DFT results

With ωB97X-D3(BJ), we obtain for the vapor-phase ligand metathesis of TiH₃F with BH₃ giving TiH₄ and BH₂F a length of the newly formed Ti–H bond in the first product of 1.69 angstrom, a Mayer bond order (MBO) of the newly formed Ti–H bond in the first product of 0.97, a q_Hirshfeld(Ti) in product 1 of 0.57 e, a B-F distance (new bond, second product) of 1.32 angstrom, a Mayer bond order of the new B-F bond in the second product of 1.21 and a q(B) (Hirshfeld, second product) of 0.26 e. Calculations on the vapor-phase ligand metathesis of TiHF₃ with AlH₃ giving TiH₂F₂ and AlH₂F with ωB97X-D3(BJ) yield a length of the newly formed Ti–H bond in the first product of 1.68 angstrom, a Mayer bond order (MBO) of the newly formed Ti–H bond in the first product of 0.97, a q_Hirshfeld(Ti) in product 1 of 0.68 e, an Al-F distance (new bond, second product) of 1.66 angstrom, a Mayer bond order of the new Al-F bond in the second product of 1.08 and a q(Al) (Hirshfeld, second product) of 0.61 e.